amorphous mixed oxide of indium, gallium and zinc in the atomic proportions 3:2:1, In atom (with a share of the trapped electrons; neighbours O at 2.09, 2.13 and 2.20 Å; nearest metal In at 2.93 Å; 4.35 Å from the defect) at an O vacancy holding one H (charge -1; as H on metal; the missing O was bonded to 2 In and 1 Ga; nearest metals Ga at 1.9 Å, In at 2.3 Å, In at 2.3 Å, In at 3.3 Å and In at 3.5 Å) by r²SCAN (remark: not checked against measurements; a learned potential made the glass; it may ionize in a larger cell; metals trap two of the electrons, and in HSE06 such forms are almost never as stable as charge +1; without the cell's charged background, about 0.2 eV higher per unit of positive charge; with the core hole its sign may differ) => ΔE_B(In 1s, initial state) with respect to the pristine-film In average -0.20 eV, ΔE_B(In 1s, initial state) with respect to the same site in the defect-free cell -0.36 eV
amorphous mixed oxide of indium, gallium and zinc in the atomic proportions 10:1:1, In atom (bonded to 5 O; to 6 O without the defect; 2.60 Å from the defect) at an O vacancy holding one H (charge +1; as H on metal; the missing O was bonded to 4 In; nearest metals In at 2.0 Å, In at 2.5 Å, In at 2.6 Å, In at 3.4 Å and In at 4.2 Å) by r²SCAN (remark: not checked against measurements; a learned potential made the glass; without the cell's charged background, about 0.2 eV higher per unit of positive charge; with the core hole its sign may differ) => ΔE_B(In 1s, initial state) with respect to the pristine-film In average 0.74 eV, ΔE_B(In 1s, initial state) with respect to the same site in the defect-free cell -0.02 eV
amorphous indium-gallium oxide (2:1 In:Ga), In atom (bonded to 5 O; to 6 O without the defect; 2.69 Å from the defect) at interstitial H (charge -1; as H on metal; nearest metals In at 1.7 Å, In at 2.7 Å, In at 2.9 Å, In at 3.3 Å and In at 3.4 Å) by r²SCAN (remark: not checked against measurements; a learned potential made the glass; usually not the lowest form at this charge; includes a lasting rearrangement of the glass; without the cell's charged background, about 0.2 eV higher per unit of positive charge; with the core hole its sign may differ) => ΔE_B(In 1s, initial state) with respect to the pristine-film In average 0.31 eV, ΔE_B(In 1s, initial state) with respect to the same site in the defect-free cell -0.06 eV